First-principles data

formula	space group	system	theory	calculated minimum vertical band gap [eV]
gold copper aluminum selenide AuCuAl2Se4	#82	+2.25% shear strain between [100] and [001]	rVV10	0.483
cadmium mercury zinc sulfide Cd3Hg2Zn3S8	#156	at 3 GPa	RS-DDH	1.789